{"formula": "Ga2Ni3Tm", "sg": "P6/mmm", "xc": "r2SCAN meta-GGA", "resistivity–mean free path product along the worst axis [×10⁻¹⁶ Ω m²]": 41.1}
{"formula": "AsSe", "sg": "Pmma", "xc": "r2SCAN+rVV10", "CIE 1976 lightness": 67, "a*": 2, "colour coordinate b*": 3, "C* value in CIELAB color space": 3}
{"formula": "Al2Zr", "sg": "P6_3/mmc", "xc": "r2SCAN meta-GGA", "real part ε1 of the complex permittivity for 633 nm light": 2.9, "imaginary dielectric function ε2(633 nm)": 28}
{"formula": "Ag2NbO6P", "sg": "C2/m", "xc": "r2SCAN meta-GGA", "avg. Bader charge (Ag) [e]": 0.73, "avg. Bader charge (Nb) [e]": 2.82, "avg. Bader charge (P) [e]": 3.88, "avg. Bader charge (O) [e]": -1.36}
{"formula": "Ru5GeSi4", "sg": "P4/mmm", "xc": "r2SCAN meta-GGA", "shear modulus μ [GPa]": 110, "Young's modulus (Y) [GPa]": 291, "transverse contraction ratio": 0.32, "density [g/cm^3]": 9.09, "bulk modulus B [GPa]": 271, "universal anisotropy index (5G_V/GR + KV/KR − 6)": 0.82}
{"formula": "LiVSi2O6", "sg": "P21/c", "xc": "r2SCAN+U", "site-averaged V spin moment (incl. induced contributions) [μ_B]": 2}
{"formula": "Au9Ag2La3", "sg": "Immm", "xc": "r2SCAN meta-GGA", "real part ε1 of the complex permittivity for 633 nm light": -6.4, "imaginary dielectric function ε2(633 nm)": 12}
{"formula": "Pb2Pd3Na2", "sg": "R-3m", "xc": "r2SCAN meta-GGA", "density of states at the Fermi energy including spin-orbit interaction [per eV per atom]": 0.36}
{"formula": "AlAsTe", "sg": "Pca2_1", "xc": "HSE06 hybrid DFT", "calculated Eg [eV]": 0.85}
{"formula": "CuRu5Nb6", "sg": "Immm", "xc": "r2SCAN meta-GGA", "real part ε1 of the complex permittivity for 633 nm light": 2.2, "imaginary dielectric function ε2(633 nm)": 31}
{"formula": "AlCuLaSi2", "sg": "I-4m2", "xc": "r2SCAN meta-GGA", "distance between nearest silicon atoms [angstrom]": 2.48, "shortest Al–Si distance [angstrom]": 2.51, "shortest Cu–Si distance [angstrom]": 2.51, "shortest La–Si distance [angstrom]": 3.17}
{"formula": "LaPt", "sg": "Cmcm", "xc": "r2SCAN meta-GGA", "elastic stiffness constant C11 [GPa]": 120, "elastic stiffness constant C12 [GPa]": 68.7, "elastic stiffness constant C13 [GPa]": 75.6, "elastic stiffness constant C22 [GPa]": 111, "elastic stiffness constant C23 [GPa]": 86.3, "elastic stiffness constant C33 [GPa]": 114}